Simulation summary

Hg$_{3}$CdTe$_{4}$ [#115], neutral missing Hg atom (site 2 of 2), 32-atom supercell, referenced to the pure elements by r²SCAN => defect formation energy 1.63 eV
zirconium orthogermanate (ZrGeO$_{4}$) [#88], Te on the Ge site, 1 in every 4 substituted by HSE06 (remark: doubtful: it includes the strain energy of another functional's geometry) => substitution energy 4.44 eV
Ga$_{2}$InAsSb$_{2}$(010) slab [#8], 4.3-Å-thick slab by GAM => ionization energy 4.82 eV
Au$_{3}$Ba$_{4}$(0001) slab [#166], 9.1-Å-thick slab by PBEsol+SOC => calculated band gap 0.00 eV
InCu$_{2}$Mn(110) slab [#225], 8.6-Å-thick slab by PBEsol (remark: doubtful) => spin polarisation near the Fermi level -20.22 %
PdCa$_{4}$N$_{2}$ [#63], Ba on the Ca site (4-fold site), 1 in every 16 substituted by HSE06 => lattice constant a 3.749 Å, lattice constant b 12.30 Å, lattice constant c 12.33 Å, mean distance from the doped site to its 4 nearest neighbours 2.789 Å, change in volume per atom 2.937 %
RbAgS3, (001) film, about 10 Å thick (on the ordered crystal's own axes), with O for the outermost S by HSE06 => calculated band gap 2.03 eV
Mg$_{2}$SeTe [#166] by LDA => elastic constant C13 35.22 GPa, elastic constant C33 109.6 GPa, elastic constant C44 44.23 GPa, Poisson's ratio (Hill average) 0.221, longitudinal speed of sound in a polycrystal 4.981 km/s, transverse speed of sound in a polycrystal 2.980 km/s
Ba$_{4}$SO$_{3}$ [#215] by HSE06 => mean electron mass 0.41 m_e
NiPt$_{4}$Ti$_{5}$Ge$_{5}$ [#8], neutral missing Ge atom (site 2 of 5), 45-atom supercell, referenced to the pure elements by PBEsol (remark: doubtful) => defect formation energy 4.26 eV
BaMgCu2 [R-3m], (11-20) surface, 9.0 Å film by HSE12s => calculated band gap 0.00 eV
Al$_{2}$WTi$_{3}$C$_{2}$(11-20) slab [#156], 6.0-Å-thick slab by PBEsol => work function 3.55 eV
GaHgTeI [#156], atomically thin sheet, 3-layer by rVV10 (remark: doubtful) => ionization energy 4.38 eV
Zn$_{3}$RhCa$_{3}$ [#2], neutral missing Zn atom (7-fold site), cell size N$_{atoms}$ = 28 by PBEsol => largest shift of a host atom 0.099 Å
Ir$_{2}$Sc$_{3}$Mg [#123] by PBEsol => lowest optical phonon at the zone centre (negative if imaginary) 68.19 cm⁻¹
BaCa2Mg [P4/mmm], (110) surface, 11.1 Å film by PBEsol+D3 (remark: doubtful: it includes the strain energy of another functional's geometry) => surface energy 0.52 J/m2